Computed values

La$_3$Ag$_2$Al$_4$, thin film exposing the (001) face, around 8 Å in thickness, indices relative to the ordered structure's axes, outermost Al exchanged for Zn by DFT-PBEsol -> E$_{vac}$ − E$_F$ 3.06 eV
Ag3Cu7 [P4/mmm] by EAM (force field) (remark: doubtful: it relaxed to a cell whose proportions differ from the given one's by over 8%; without LO-TO splitting) -> top zone-centre optical mode 250 cm⁻¹
orthorhombic ScGeSe$_3$ [Cmc2$_1$], 2D sheet, thickness 1 layer by HSEsol (remark: doubtful) -> E$_{vac}$ − E$_F$ 5.79 eV
trigonal Y$_3$PdAg$_2$(11-20) surface [P-3m1], 5.0 Å thick by DFT-r2SCAN -> mean distance to the closest neighbouring atom 2.838 Å, film thickness t from the outermost nuclear positions 2.596 Å, smallest interatomic separation 2.762 Å